Simulation summary

Within DFT-r2SCAN, the (01-12) surface of WPN (P3m1) (remark: may be polar) is found to have a surface energy σ of 2.18 J/m².